DFT results

Cu2CaO4 [#88] was studied in DFT (PBEsol), where its heat of formation equals -1.37 eV/atom.